Relaxed structures from a DFT study of these cases:
- a 2-atom Mg cluster on bare β-Mo2N(001)
- a single Mg adatom on bare β-Mo2N(001)
- a 3-atom Mg cluster on bare β-Mo2N(001)
- a 4-atom Mg cluster on bare β-Mo2N(001)
- a 5-atom Mg cluster on bare β-Mo2N(001)
- a 6-atom Mg cluster on bare β-Mo2N(001)

They can include metastable forms and reference structures, such as a clean host or a free molecule. Learned potentials proposed many of the starting structures, and made any amorphous part.

A slab (MgMo64N32), relaxed in PBEsol with the first 48 atoms held:
97
Lattice="12.0144 0 0 0 12.0144 0 0 0 24.9" pbc="T T F"
Mo 3.004 0 2
Mo 9.011 0 2
Mo 0 3.004 2
Mo 6.007 3.004 2
Mo 3.004 6.007 2
Mo 9.011 6.007 2
Mo 0 9.011 2
Mo 6.007 9.011 2
N 4.505 1.502 2.11
N 10.513 1.502 2.11
N 1.502 4.505 2.11
N 7.509 4.505 2.11
N 4.505 7.509 2.11
N 10.513 7.509 2.11
N 1.502 10.513 2.11
N 7.509 10.513 2.11
Mo 0 0 2.221
Mo 6.007 0 2.221
Mo 3.004 3.004 2.221
Mo 9.011 3.004 2.221
Mo 0 6.007 2.221
Mo 6.007 6.007 2.221
Mo 3.004 9.011 2.221
Mo 9.011 9.011 2.221
Mo 1.502 1.502 3.975
Mo 7.509 1.502 3.975
Mo 4.505 4.505 3.975
Mo 10.513 4.505 3.975
Mo 1.502 7.509 3.975
Mo 7.509 7.509 3.975
Mo 4.505 10.513 3.975
Mo 10.513 10.513 3.975
N 3.004 0 4.085
N 9.011 0 4.085
N 0 3.004 4.085
N 6.007 3.004 4.085
N 3.004 6.007 4.085
N 9.011 6.007 4.085
N 0 9.011 4.085
N 6.007 9.011 4.085
Mo 4.505 1.502 4.196
Mo 10.513 1.502 4.196
Mo 1.502 4.505 4.196
Mo 7.509 4.505 4.196
Mo 4.505 7.509 4.196
Mo 10.513 7.509 4.196
Mo 1.502 10.513 4.196
Mo 7.509 10.513 4.196
Mo 0.008 0.006 6.149
N 1.498 1.506 6.056
N 7.511 1.502 6.06
Mo 2.998 2.996 6.148
Mo 9.017 3.011 6.149
N 4.504 4.505 6.06
N 10.516 4.502 6.056
Mo 12.007 6.001 6.148
N 1.502 7.507 6.06
N 7.505 7.513 6.062
N 4.51 10.508 6.062
N 10.513 10.515 6.06
Mo 6.011 -0.001 6.163
Mo 6.003 6.008 6.163
Mo 3.005 9.007 6.163
Mo 9.01 9.015 6.163
Mo 9.022 0.012 6.273
Mo 0 3.004 6.285
Mo 6.007 3.003 6.269
Mo 2.992 5.996 6.272
Mo 9.005 6.013 6.265
Mo 0 9.011 6.269
Mo 6.007 9.011 6.271
Mo 3.009 12.009 6.265
Mo 4.518 1.495 7.941
Mo 7.497 4.513 7.94
Mo 4.503 7.507 7.938
Mo 10.505 7.521 7.941
Mo 1.509 10.5 7.94
Mo 7.511 10.515 7.938
Mo 7.501 1.495 8.032
Mo 10.522 1.511 7.984
Mo 1.492 4.496 7.984
Mo 4.514 4.513 8.032
Mo 1.509 7.518 8.032
Mo 7.518 7.5 8.036
Mo 4.497 10.521 8.036
Mo 10.506 10.504 8.032
Mo 1.52 1.483 8.052
Mo 10.494 4.524 8.052
N 3.043 2.994 8.269
N 8.972 3.014 8.27
N 6.002 6.017 8.324
N 12.004 6.046 8.269
N 3.013 9.005 8.324
N 9.001 9.017 8.323
N 0.01 11.976 8.27
N 6.013 12.005 8.323
Mg 0.001 3.005 9.951

A slab (MgMo64N32, net moment 1 μB), relaxed in r2SCAN+rVV10 with the first 48 atoms held:
97
Lattice="12.0144 0 0 0 12.0144 0 0 0 24.9" pbc="T T F"
Mo 3.004 0 2
Mo 9.011 0 2
Mo 0 3.004 2
Mo 6.007 3.004 2
Mo 3.004 6.007 2
Mo 9.011 6.007 2
Mo 0 9.011 2
Mo 6.007 9.011 2
N 4.505 1.502 2.11
N 10.513 1.502 2.11
N 1.502 4.505 2.11
N 7.509 4.505 2.11
N 4.505 7.509 2.11
N 10.513 7.509 2.11
N 1.502 10.513 2.11
N 7.509 10.513 2.11
Mo 0 0 2.221
Mo 6.007 0 2.221
Mo 3.004 3.004 2.221
Mo 9.011 3.004 2.221
Mo 0 6.007 2.221
Mo 6.007 6.007 2.221
Mo 3.004 9.011 2.221
Mo 9.011 9.011 2.221
Mo 1.502 1.502 3.975
Mo 7.509 1.502 3.975
Mo 4.505 4.505 3.975
Mo 10.513 4.505 3.975
Mo 1.502 7.509 3.975
Mo 7.509 7.509 3.975
Mo 4.505 10.513 3.975
Mo 10.513 10.513 3.975
N 3.004 0 4.085
N 9.011 0 4.085
N 0 3.004 4.085
N 6.007 3.004 4.085
N 3.004 6.007 4.085
N 9.011 6.007 4.085
N 0 9.011 4.085
N 6.007 9.011 4.085
Mo 4.505 1.502 4.196
Mo 10.513 1.502 4.196
Mo 1.502 4.505 4.196
Mo 7.509 4.505 4.196
Mo 4.505 7.509 4.196
Mo 10.513 7.509 4.196
Mo 1.502 10.513 4.196
Mo 7.509 10.513 4.196
N 1.496 1.502 6.067
N 7.509 1.498 6.072
N 4.5 4.503 6.072
N 10.512 4.5 6.067
N 1.499 7.503 6.072
N 7.5 7.512 6.078
N 4.508 10.504 6.078
N 10.509 10.513 6.072
Mo 0.009 0.004 6.159
Mo 2.998 2.993 6.161
Mo 9.015 3.012 6.159
Mo 5.998 6.009 6.183
Mo 12.003 6.002 6.16
Mo 3.006 9.002 6.183
Mo 9.006 9.018 6.183
Mo 6.015 12.01 6.183
Mo 9.015 0.004 6.304
Mo 6.005 3.001 6.297
Mo 12.012 3.001 6.318
Mo 2.993 5.997 6.303
Mo 9 6.013 6.296
Mo 6.005 9.009 6.307
Mo 12.012 9.008 6.297
Mo 3.01 12.003 6.296
Mo 4.516 1.491 7.962
Mo 10.531 1.52 8.014
Mo 1.48 4.484 8.013
Mo 7.496 4.512 7.961
Mo 4.502 7.506 7.96
Mo 10.502 7.519 7.961
Mo 1.508 10.499 7.961
Mo 7.508 10.512 7.961
Mo 1.521 1.482 8.081
Mo 7.489 1.495 8.059
Mo 4.523 4.511 8.059
Mo 10.493 4.524 8.081
Mo 1.508 7.526 8.059
Mo 7.521 7.495 8.067
Mo 4.491 10.525 8.068
Mo 10.506 10.492 8.059
N 3.05 2.991 8.295
N 8.963 3.014 8.295
N 12.002 6.053 8.294
N 0.011 11.966 8.295
N 6.001 6.019 8.372
N 3.016 9.005 8.372
N 8.997 9.014 8.372
N 6.011 12 8.372
Mg 12.013 3.002 10.002

A slab (MgMo64N32), relaxed in RPBE with the first 48 atoms held:
97
Lattice="12.0144 0 0 0 12.0144 0 0 0 24.9" pbc="T T F"
Mo 3.004 0 2
Mo 9.011 0 2
Mo 0 3.004 2
Mo 6.007 3.004 2
Mo 3.004 6.007 2
Mo 9.011 6.007 2
Mo 0 9.011 2
Mo 6.007 9.011 2
N 4.505 1.502 2.11
N 10.513 1.502 2.11
N 1.502 4.505 2.11
N 7.509 4.505 2.11
N 4.505 7.509 2.11
N 10.513 7.509 2.11
N 1.502 10.513 2.11
N 7.509 10.513 2.11
Mo 0 0 2.221
Mo 6.007 0 2.221
Mo 3.004 3.004 2.221
Mo 9.011 3.004 2.221
Mo 0 6.007 2.221
Mo 6.007 6.007 2.221
Mo 3.004 9.011 2.221
Mo 9.011 9.011 2.221
Mo 1.502 1.502 3.975
Mo 7.509 1.502 3.975
Mo 4.505 4.505 3.975
Mo 10.513 4.505 3.975
Mo 1.502 7.509 3.975
Mo 7.509 7.509 3.975
Mo 4.505 10.513 3.975
Mo 10.513 10.513 3.975
N 3.004 0 4.085
N 9.011 0 4.085
N 0 3.004 4.085
N 6.007 3.004 4.085
N 3.004 6.007 4.085
N 9.011 6.007 4.085
N 0 9.011 4.085
N 6.007 9.011 4.085
Mo 4.505 1.502 4.196
Mo 10.513 1.502 4.196
Mo 1.502 4.505 4.196
Mo 7.509 4.505 4.196
Mo 4.505 7.509 4.196
Mo 10.513 7.509 4.196
Mo 1.502 10.513 4.196
Mo 7.509 10.513 4.196
N 1.498 1.506 6.124
N 7.512 1.503 6.128
N 4.503 4.504 6.128
N 10.517 4.501 6.124
N 1.501 7.506 6.128
N 7.505 7.513 6.132
N 4.509 10.509 6.132
N 10.514 10.515 6.128
Mo 0.009 0.009 6.243
Mo 2.995 2.995 6.243
Mo 9.019 3.012 6.243
Mo 12.006 5.999 6.243
Mo 6.012 0 6.255
Mo 6.003 6.007 6.255
Mo 3.004 9.007 6.255
Mo 9.011 9.015 6.255
Mo 9.024 0.013 6.36
Mo 0 3.004 6.378
Mo 6.007 3.004 6.355
Mo 2.991 5.995 6.36
Mo 9.005 6.013 6.352
Mo 0 9.011 6.355
Mo 6.007 9.011 6.357
Mo 3.009 12.009 6.352
Mo 4.518 1.494 8.062
Mo 7.5 1.493 8.139
Mo 10.524 1.513 8.11
Mo 1.491 4.494 8.11
Mo 4.515 4.514 8.139
Mo 7.496 4.513 8.061
Mo 1.511 7.518 8.139
Mo 4.504 7.507 8.059
Mo 7.516 7.502 8.145
Mo 10.505 7.522 8.061
Mo 1.51 10.5 8.061
Mo 4.498 10.52 8.145
Mo 7.511 10.514 8.059
Mo 10.504 10.504 8.139
Mo 1.516 1.487 8.164
Mo 10.498 4.52 8.164
N 3.044 2.995 8.422
N 8.97 3.012 8.421
N 12.006 6.048 8.421
N 0.009 11.974 8.422
N 6.002 6.018 8.482
N 3.015 9.005 8.482
N 9 9.016 8.482
N 6.013 12.003 8.482
Mg 0 3.004 10.172

A slab (Mg2Mo64N32), relaxed in PBEsol with the first 48 atoms held:
98
Lattice="12.0144 0 0 0 12.0144 0 0 0 24.9" pbc="T T F"
Mo 3.004 0 2
Mo 9.011 0 2
Mo 0 3.004 2
Mo 6.007 3.004 2
Mo 3.004 6.007 2
Mo 9.011 6.007 2
Mo 0 9.011 2
Mo 6.007 9.011 2
N 4.505 1.502 2.11
N 10.513 1.502 2.11
N 1.502 4.505 2.11
N 7.509 4.505 2.11
N 4.505 7.509 2.11
N 10.513 7.509 2.11
N 1.502 10.513 2.11
N 7.509 10.513 2.11
Mo 0 0 2.221
Mo 6.007 0 2.221
Mo 3.004 3.004 2.221
Mo 9.011 3.004 2.221
Mo 0 6.007 2.221
Mo 6.007 6.007 2.221
Mo 3.004 9.011 2.221
Mo 9.011 9.011 2.221
Mo 1.502 1.502 3.975
Mo 7.509 1.502 3.975
Mo 4.505 4.505 3.975
Mo 10.513 4.505 3.975
Mo 1.502 7.509 3.975
Mo 7.509 7.509 3.975
Mo 4.505 10.513 3.975
Mo 10.513 10.513 3.975
N 3.004 0 4.085
N 9.011 0 4.085
N 0 3.004 4.085
N 6.007 3.004 4.085
N 3.004 6.007 4.085
N 9.011 6.007 4.085
N 0 9.011 4.085
N 6.007 9.011 4.085
Mo 4.505 1.502 4.196
Mo 10.513 1.502 4.196
Mo 1.502 4.505 4.196
Mo 7.509 4.505 4.196
Mo 4.505 7.509 4.196
Mo 10.513 7.509 4.196
Mo 1.502 10.513 4.196
Mo 7.509 10.513 4.196
Mo 9.014 9.016 6.049
N 1.5 1.498 6.066
N 7.512 1.498 6.06
Mo 8.998 2.999 6.144
N 4.503 4.511 6.065
N 10.511 4.504 6.054
N 1.504 7.508 6.06
N 7.508 7.509 6.059
N 4.509 10.512 6.059
N 10.511 10.52 6.051
Mo 6.015 0.013 6.157
Mo 2.998 3.005 6.159
Mo -0.001 6.006 6.153
Mo 6.016 6.021 6.177
Mo 3.006 9.011 6.165
Mo 12.004 12.004 6.169
Mo 9.03 0.011 6.281
Mo -0.001 3.006 6.27
Mo 6.005 3.014 6.266
Mo 3.004 6.009 6.274
Mo 9.003 6.003 6.267
Mo 0.011 9.017 6.262
Mo 6.013 9.013 6.268
Mo 3.006 12.011 6.272
Mo 4.494 1.511 7.943
Mo 1.503 4.498 7.942
Mo 7.501 4.505 7.944
Mo 4.499 7.513 7.941
Mo 1.524 10.507 7.945
Mo 1.513 1.513 8.036
Mo 10.492 1.493 7.989
Mo 4.511 4.493 8.037
Mo 10.524 4.527 8.025
Mo 1.488 7.514 8.03
Mo 10.513 7.489 7.962
Mo 4.508 10.506 8.029
Mo 7.506 10.508 7.984
Mo 7.509 1.507 8.056
Mo 7.456 7.451 8.056
N 9.019 8.997 8.064
Mo 10.592 10.543 8.065
N 0.062 0.013 8.311
N 5.962 0.02 8.285
N 3.002 3.013 8.329
N 9.006 3.047 8.26
N 0.021 5.994 8.309
N 5.976 5.992 8.349
N 3.009 9.002 8.324
Mg 9.013 11.984 9.967
Mg 9.069 8.899 10.159

A slab (Mg2Mo64N32, net moment 0.2 μB), relaxed in r2SCAN+rVV10 with the first 48 atoms held:
98
Lattice="12.0144 0 0 0 12.0144 0 0 0 24.9" pbc="T T F"
Mo 3.004 0 2
Mo 9.011 0 2
Mo 0 3.004 2
Mo 6.007 3.004 2
Mo 3.004 6.007 2
Mo 9.011 6.007 2
Mo 0 9.011 2
Mo 6.007 9.011 2
N 4.505 1.502 2.11
N 10.513 1.502 2.11
N 1.502 4.505 2.11
N 7.509 4.505 2.11
N 4.505 7.509 2.11
N 10.513 7.509 2.11
N 1.502 10.513 2.11
N 7.509 10.513 2.11
Mo 0 0 2.221
Mo 6.007 0 2.221
Mo 3.004 3.004 2.221
Mo 9.011 3.004 2.221
Mo 0 6.007 2.221
Mo 6.007 6.007 2.221
Mo 3.004 9.011 2.221
Mo 9.011 9.011 2.221
Mo 1.502 1.502 3.975
Mo 7.509 1.502 3.975
Mo 4.505 4.505 3.975
Mo 10.513 4.505 3.975
Mo 1.502 7.509 3.975
Mo 7.509 7.509 3.975
Mo 4.505 10.513 3.975
Mo 10.513 10.513 3.975
N 3.004 0 4.085
N 9.011 0 4.085
N 0 3.004 4.085
N 6.007 3.004 4.085
N 3.004 6.007 4.085
N 9.011 6.007 4.085
N 0 9.011 4.085
N 6.007 9.011 4.085
Mo 4.505 1.502 4.196
Mo 10.513 1.502 4.196
Mo 1.502 4.505 4.196
Mo 7.509 4.505 4.196
Mo 4.505 7.509 4.196
Mo 10.513 7.509 4.196
Mo 1.502 10.513 4.196
Mo 7.509 10.513 4.196
Mo 9.013 9.017 6.039
N 1.494 1.494 6.083
N 7.51 1.495 6.073
N 4.504 4.513 6.082
N 10.509 4.5 6.065
N 1.504 7.506 6.074
N 7.511 7.512 6.077
N 4.508 10.511 6.072
N 10.507 10.514 6.066
Mo 6.015 0.016 6.169
Mo 2.996 3.005 6.179
Mo 8.994 2.996 6.155
Mo 6.019 6.025 6.2
Mo 12.011 6.005 6.169
Mo 3.008 9.011 6.185
Mo 11.999 11.998 6.191
Mo 9.028 0.008 6.315
Mo 6.002 3.016 6.298
Mo 12.013 3.005 6.304
Mo 2.999 6.005 6.305
Mo 9.002 6.003 6.297
Mo 0.011 9.013 6.294
Mo 6.012 9.012 6.3
Mo 3.005 12.009 6.303
Mo 4.493 1.512 7.963
Mo 10.489 1.49 8.025
Mo 1.503 4.496 7.961
Mo 7.501 4.504 7.964
Mo 4.498 7.513 7.96
Mo 10.51 7.488 7.984
Mo 1.524 10.505 7.968
Mo 7.508 10.51 8.009
Mo 1.523 1.515 8.068
Mo 7.511 1.501 8.089
Mo 4.511 4.488 8.069
Mo 10.527 4.538 8.051
Mo 7.444 7.438 8.092
Mo 1.486 7.517 8.058
N 9.017 8.999 8.061
Mo 4.507 10.502 8.057
Mo 10.606 10.552 8.097
N 5.952 0.022 8.313
N 9.006 3.056 8.286
N 0.077 0.018 8.36
N 3.003 3.016 8.378
N 0.028 5.996 8.351
N 5.965 5.984 8.402
N 3.009 9 8.37
Mg 9.019 11.984 10.015
Mg 9.072 8.908 10.156

A slab (Mg2Mo64N32), relaxed in RPBE with the first 48 atoms held:
98
Lattice="12.0144 0 0 0 12.0144 0 0 0 24.9" pbc="T T F"
Mo 3.004 0 2
Mo 9.011 0 2
Mo 0 3.004 2
Mo 6.007 3.004 2
Mo 3.004 6.007 2
Mo 9.011 6.007 2
Mo 0 9.011 2
Mo 6.007 9.011 2
N 4.505 1.502 2.11
N 10.513 1.502 2.11
N 1.502 4.505 2.11
N 7.509 4.505 2.11
N 4.505 7.509 2.11
N 10.513 7.509 2.11
N 1.502 10.513 2.11
N 7.509 10.513 2.11
Mo 0 0 2.221
Mo 6.007 0 2.221
Mo 3.004 3.004 2.221
Mo 9.011 3.004 2.221
Mo 0 6.007 2.221
Mo 6.007 6.007 2.221
Mo 3.004 9.011 2.221
Mo 9.011 9.011 2.221
Mo 1.502 1.502 3.975
Mo 7.509 1.502 3.975
Mo 4.505 4.505 3.975
Mo 10.513 4.505 3.975
Mo 1.502 7.509 3.975
Mo 7.509 7.509 3.975
Mo 4.505 10.513 3.975
Mo 10.513 10.513 3.975
N 3.004 0 4.085
N 9.011 0 4.085
N 0 3.004 4.085
N 6.007 3.004 4.085
N 3.004 6.007 4.085
N 9.011 6.007 4.085
N 0 9.011 4.085
N 6.007 9.011 4.085
Mo 4.505 1.502 4.196
Mo 10.513 1.502 4.196
Mo 1.502 4.505 4.196
Mo 7.509 4.505 4.196
Mo 4.505 7.509 4.196
Mo 10.513 7.509 4.196
Mo 1.502 10.513 4.196
Mo 7.509 10.513 4.196
N 1.499 1.497 6.137
N 7.512 1.499 6.13
N 4.506 4.512 6.136
N 10.511 4.503 6.12
N 1.505 7.508 6.128
N 7.51 7.511 6.125
N 4.509 10.514 6.127
N 10.512 10.52 6.115
Mo 8.997 2.998 6.239
Mo 12.012 6.007 6.243
Mo 9.016 9.018 6.154
Mo 6.017 0.016 6.25
Mo 2.998 3.005 6.253
Mo 6.018 6.022 6.266
Mo 0.01 9.013 6.348
Mo 3.006 9.012 6.256
Mo 12.002 12.003 6.26
Mo 3.006 -0.001 6.358
Mo 9.029 0.012 6.372
Mo 0.002 3.007 6.356
Mo 6.005 3.015 6.355
Mo 3.004 6.008 6.359
Mo 9.008 6.005 6.354
Mo 6.015 9.018 6.355
Mo 1.517 1.518 8.144
Mo 4.493 1.512 8.065
Mo 10.49 1.486 8.116
Mo 1.503 4.499 8.063
Mo 4.51 4.493 8.147
Mo 7.5 4.507 8.063
Mo 10.528 4.524 8.129
Mo 1.492 7.516 8.136
Mo 4.5 7.513 8.059
Mo 10.514 7.485 8.089
Mo 1.52 10.507 8.063
Mo 4.507 10.504 8.136
Mo 7.503 10.513 8.107
Mo 7.516 1.504 8.171
Mo 7.458 7.453 8.164
N 9.017 8.999 8.21
Mo 10.586 10.541 8.172
N 5.959 0.02 8.438
N 9.008 3.051 8.41
N 0.064 0.015 8.46
N 3.003 3.016 8.492
N 0.025 5.994 8.466
N 5.975 5.993 8.503
N 3.009 9.003 8.481
Mg 9.013 11.974 10.185
Mg 9.061 8.883 10.355

A slab (Mg3Mo64N32), relaxed in PBEsol with the first 48 atoms held:
99
Lattice="12.0144 0 0 0 12.0144 0 0 0 24.9" pbc="T T F"
Mo 3.004 0 2
Mo 9.011 0 2
Mo 0 3.004 2
Mo 6.007 3.004 2
Mo 3.004 6.007 2
Mo 9.011 6.007 2
Mo 0 9.011 2
Mo 6.007 9.011 2
N 4.505 1.502 2.11
N 10.513 1.502 2.11
N 1.502 4.505 2.11
N 7.509 4.505 2.11
N 4.505 7.509 2.11
N 10.513 7.509 2.11
N 1.502 10.513 2.11
N 7.509 10.513 2.11
Mo 0 0 2.221
Mo 6.007 0 2.221
Mo 3.004 3.004 2.221
Mo 9.011 3.004 2.221
Mo 0 6.007 2.221
Mo 6.007 6.007 2.221
Mo 3.004 9.011 2.221
Mo 9.011 9.011 2.221
Mo 1.502 1.502 3.975
Mo 7.509 1.502 3.975
Mo 4.505 4.505 3.975
Mo 10.513 4.505 3.975
Mo 1.502 7.509 3.975
Mo 7.509 7.509 3.975
Mo 4.505 10.513 3.975
Mo 10.513 10.513 3.975
N 3.004 0 4.085
N 9.011 0 4.085
N 0 3.004 4.085
N 6.007 3.004 4.085
N 3.004 6.007 4.085
N 9.011 6.007 4.085
N 0 9.011 4.085
N 6.007 9.011 4.085
Mo 4.505 1.502 4.196
Mo 10.513 1.502 4.196
Mo 1.502 4.505 4.196
Mo 7.509 4.505 4.196
Mo 4.505 7.509 4.196
Mo 10.513 7.509 4.196
Mo 1.502 10.513 4.196
Mo 7.509 10.513 4.196
N 1.505 7.505 6.049
Mo 2.999 9.015 6.046
N 4.51 10.51 6.049
Mo 12.007 0.008 6.147
N 1.499 1.505 6.052
N 7.51 1.495 6.062
Mo 3.014 3.012 6.144
N 4.504 4.509 6.055
N 10.519 4.504 6.062
Mo 6.023 5.991 6.143
N 7.505 7.51 6.055
Mo 9.003 9.001 6.144
N 10.509 10.515 6.052
Mo 9.02 2.995 6.156
Mo 0.016 6.02 6.168
Mo 5.995 11.998 6.168
Mo 3.01 0.01 6.26
Mo 9.013 0 6.271
Mo 0 3.001 6.271
Mo 6.007 2.994 6.263
Mo 2.985 5.994 6.278
Mo 9.021 6.007 6.262
Mo 6.02 9.029 6.278
Mo 12.005 9.004 6.26
Mo 4.509 1.516 7.946
Mo 10.511 1.504 7.943
Mo 7.525 4.49 7.94
Mo 10.498 7.505 7.946
Mo 1.5 1.479 8.021
Mo 7.511 1.524 8.031
Mo 1.529 4.522 7.991
Mo 10.491 4.504 8.031
Mo 4.51 7.505 7.985
Mo 1.483 10.531 7.951
Mo 7.493 10.485 7.99
Mo 10.536 10.514 8.021
Mo 4.494 4.494 8.052
Mo 1.423 7.474 8.069
Mo 7.52 7.521 8.052
N 2.983 9.032 8.057
Mo 4.541 10.591 8.069
N 6.064 5.951 8.243
N 11.993 0.021 8.309
N 6.029 0.054 8.31
N 3.001 2.97 8.267
N 9.023 2.991 8.329
N 11.96 5.986 8.31
N 9.045 9.014 8.267
Mg 3.044 6.08 9.974
Mg 5.934 8.97 9.974
Mg 2.83 9.184 10.158

A slab (Mg3Mo64N32), relaxed in PBEsol with the first 48 atoms held:
99
Lattice="12.0144 0 0 0 12.0144 0 0 0 24.9" pbc="T T F"
Mo 3.004 0 2
Mo 9.011 0 2
Mo 0 3.004 2
Mo 6.007 3.004 2
Mo 3.004 6.007 2
Mo 9.011 6.007 2
Mo 0 9.011 2
Mo 6.007 9.011 2
N 4.505 1.502 2.11
N 10.513 1.502 2.11
N 1.502 4.505 2.11
N 7.509 4.505 2.11
N 4.505 7.509 2.11
N 10.513 7.509 2.11
N 1.502 10.513 2.11
N 7.509 10.513 2.11
Mo 0 0 2.221
Mo 6.007 0 2.221
Mo 3.004 3.004 2.221
Mo 9.011 3.004 2.221
Mo 0 6.007 2.221
Mo 6.007 6.007 2.221
Mo 3.004 9.011 2.221
Mo 9.011 9.011 2.221
Mo 1.502 1.502 3.975
Mo 7.509 1.502 3.975
Mo 4.505 4.505 3.975
Mo 10.513 4.505 3.975
Mo 1.502 7.509 3.975
Mo 7.509 7.509 3.975
Mo 4.505 10.513 3.975
Mo 10.513 10.513 3.975
N 3.004 0 4.085
N 9.011 0 4.085
N 0 3.004 4.085
N 6.007 3.004 4.085
N 3.004 6.007 4.085
N 9.011 6.007 4.085
N 0 9.011 4.085
N 6.007 9.011 4.085
Mo 4.505 1.502 4.196
Mo 10.513 1.502 4.196
Mo 1.502 4.505 4.196
Mo 7.509 4.505 4.196
Mo 4.505 7.509 4.196
Mo 10.513 7.509 4.196
Mo 1.502 10.513 4.196
Mo 7.509 10.513 4.196
N 1.501 1.505 6.05
N 10.514 10.509 6.049
Mo 0 0 6.108
N 7.507 1.51 6.061
N 4.504 4.505 6.058
N 10.518 4.5 6.052
Mo 0 6.007 6.061
N 1.497 7.515 6.051
N 7.511 7.51 6.058
N 4.508 10.505 6.061
Mo 6.007 0 6.156
Mo 3 2.987 6.152
Mo 9.023 3.018 6.166
Mo 6.007 6.007 6.165
Mo 2.991 8.997 6.166
Mo 9.015 9.028 6.152
Mo 9.002 0.003 6.258
Mo 6.003 3.005 6.271
Mo 12.001 2.996 6.275
Mo 3.001 6.002 6.264
Mo 9.014 6.013 6.264
Mo 0.013 9.018 6.275
Mo 6.011 9.009 6.271
Mo 3.012 12.011 6.258
Mo 4.513 1.493 7.945
Mo 7.489 4.514 7.942
Mo 4.526 7.501 7.943
Mo 7.501 10.522 7.945
Mo 1.514 1.502 8.045
Mo 7.508 1.484 8.029
Mo 10.529 1.512 7.979
Mo 1.506 4.493 7.99
Mo 4.501 4.517 8.027
Mo 7.513 7.497 8.027
Mo 10.508 7.521 7.99
Mo 1.485 10.503 7.979
Mo 4.506 10.53 8.029
Mo 10.5 10.512 8.045
Mo 10.434 4.467 8.064
N 0 6.007 8.079
Mo 1.581 7.547 8.064
N 0 0 8.192
N 6.007 0 8.327
N 3.055 2.983 8.287
N 8.943 2.994 8.31
N 6.007 6.007 8.33
N 3.071 9.021 8.31
N 8.959 9.031 8.287
Mg 12.013 2.986 9.966
Mg 0.001 9.029 9.966
Mg 0 6.007 10.176

A slab (Mg3Mo64N32), relaxed in PBEsol with the first 48 atoms held:
99
Lattice="12.0144 0 0 0 12.0144 0 0 0 24.9" pbc="T T F"
Mo 3.004 0 2
Mo 9.011 0 2
Mo 0 3.004 2
Mo 6.007 3.004 2
Mo 3.004 6.007 2
Mo 9.011 6.007 2
Mo 0 9.011 2
Mo 6.007 9.011 2
N 4.505 1.502 2.11
N 10.513 1.502 2.11
N 1.502 4.505 2.11
N 7.509 4.505 2.11
N 4.505 7.509 2.11
N 10.513 7.509 2.11
N 1.502 10.513 2.11
N 7.509 10.513 2.11
Mo 0 0 2.221
Mo 6.007 0 2.221
Mo 3.004 3.004 2.221
Mo 9.011 3.004 2.221
Mo 0 6.007 2.221
Mo 6.007 6.007 2.221
Mo 3.004 9.011 2.221
Mo 9.011 9.011 2.221
Mo 1.502 1.502 3.975
Mo 7.509 1.502 3.975
Mo 4.505 4.505 3.975
Mo 10.513 4.505 3.975
Mo 1.502 7.509 3.975
Mo 7.509 7.509 3.975
Mo 4.505 10.513 3.975
Mo 10.513 10.513 3.975
N 3.004 0 4.085
N 9.011 0 4.085
N 0 3.004 4.085
N 6.007 3.004 4.085
N 3.004 6.007 4.085
N 9.011 6.007 4.085
N 0 9.011 4.085
N 6.007 9.011 4.085
Mo 4.505 1.502 4.196
Mo 10.513 1.502 4.196
Mo 1.502 4.505 4.196
Mo 7.509 4.505 4.196
Mo 4.505 7.509 4.196
Mo 10.513 7.509 4.196
Mo 1.502 10.513 4.196
Mo 7.509 10.513 4.196
N 7.503 7.51 6.048
Mo 9.009 9.007 6.048
N 1.497 1.503 6.062
N 7.51 1.5 6.056
N 4.507 4.509 6.062
N 10.515 4.503 6.058
N 1.503 7.51 6.053
Mo 3.009 9.019 6.143
N 4.508 10.511 6.055
N 10.514 10.514 6.054
Mo 3.001 3.01 6.157
Mo 9.012 3.002 6.16
Mo 0.006 6.005 6.155
Mo 6.018 6.016 6.165
Mo 5.992 12.012 6.153
Mo 12.003 12.007 6.174
Mo 2.999 0.004 6.267
Mo 9.02 0.004 6.265
Mo 0.001 3.007 6.273
Mo 6.007 3 6.272
Mo 2.995 6.002 6.269
Mo 8.999 5.992 6.261
Mo 0.006 9.022 6.266
Mo 5.992 8.991 6.275
Mo 4.496 1.513 7.947
Mo 10.508 1.507 7.945
Mo 1.508 4.505 7.946
Mo 7.517 4.487 7.948
Mo 1.504 10.518 7.947
Mo 1.512 1.499 8.035
Mo 7.516 1.492 8.026
Mo 4.496 4.496 8.032
Mo 10.504 4.521 8.029
Mo 1.476 7.5 8.024
Mo 4.516 7.534 7.993
Mo 10.526 7.508 7.965
Mo 7.508 10.503 7.981
Mo 7.471 7.437 8.059
N 9.024 9.005 8.061
Mo 4.514 10.516 8.053
Mo 10.572 10.564 8.052
N 0.017 0.03 8.343
N 5.99 0.044 8.277
N 2.994 3.007 8.323
N 9.017 2.997 8.315
N 0.011 5.986 8.307
N 5.994 5.951 8.306
N 2.966 9.017 8.257
Mg 6.017 9.015 10.018
Mg 9.117 8.974 10.171
Mg 7.269 8.374 12.758
